Simulation summary

Ta₃N₅(001)/ZrSe₂(0001) was studied in r2SCAN+rVV10 with HSE06 band edges, where its valence band discontinuity ΔE_v (positive if higher in Ta₃N₅) equals 0.27 eV and its conduction band discontinuity ΔE_c (positive if higher in Ta₃N₅) equals 1.66 eV.
C2/m AlNbO4(001) on C2/m Sb2AsS2(20-1) was studied in r2SCAN+rVV10 with HSE06 band edges, where its valence band discontinuity ΔE_v (positive if higher in AlNbO₄) equals -3.81 eV and its conduction band discontinuity ΔE_c (positive if higher in AlNbO₄) equals 0.70 eV.
the interface between NiSi₂ and Si(111) was studied in r2SCAN with HSE06 band edges (remark: this method failed its lab check), where its Schottky barrier Φ_n equals 0.61 eV and its Schottky barrier Φ_p equals 0.51 eV. Experimentally, NiSi2 on Si has a Schottky barrier for electrons of 0.66 eV (earlier reports, (111) and (100) substrates) and a Schottky barrier for holes of 0.33 eV (film, (111) face, epitaxial type B, 7-fold interface).
the Re(0001)–Ta₂B(101) interface was studied in r2SCAN+rVV10, where its work of separation W_sep equals 5.32 J m⁻², its min(W_sep, 2γ_metal) equals 5.32 J m⁻², its Young's contact angle equals 49 degrees and its interface spacing equals 1.93 angstrom.
Within r2SCAN+rVV10 with HSE06 band edges, the Rh(001)–baddeleyite-structured HfO₂(1̄11) interface is found to have a Schottky barrier Φ_n of 2.51 eV.
Cc Cu2SiS3(010) on P2/c Lu2WO6(001) was studied in r2SCAN+rVV10 with HSE06 band edges, where its valence band discontinuity ΔE_v (positive if higher in Cu₂SiS₃) equals 2.95 eV and its conduction band discontinuity ΔE_c (positive if higher in Cu₂SiS₃) equals 0.71 eV.
Within r2SCAN+rVV10, PdCoO₂(0001)/CoSi₂(111) is found to have a work of separation W_sep of 4.93 J m⁻², a shortest interatomic distance across the interface of 2.21 angstrom and a work function difference (PdCoO₂ minus CoSi₂) of -0.75 eV.
the interface between HfPd₃ and c-BN(001) was studied in r2SCAN, where its interface energy per unit area equals 4.39 J m⁻².
Hf2Si on Si(111), with segregated P was studied in r2SCAN, where its interface energy per unit area equals 0.73 J m⁻².
Within r2SCAN+rVV10, the Au(111)–Mg₂SiO₄(100) interface is found to have an interface spacing of 2.37 angstrom.
Within r2SCAN+rVV10 with HSE06 band edges, ZnO(101̄0)/Zr₃N₄(100) is found to have a valence band discontinuity ΔE_v (positive if higher in ZnO) of -1.32 eV and a conduction band discontinuity ΔE_c (positive if higher in ZnO) of -0.75 eV.
MoGe₂(101)/LaMg₃(100) was studied in r2SCAN+rVV10, where its work of separation W_sep equals 2.52 J m⁻², its shortest interatomic distance across the interface equals 2.52 angstrom and its work function difference (MoGe₂ minus LaMg₃) equals 1.62 eV.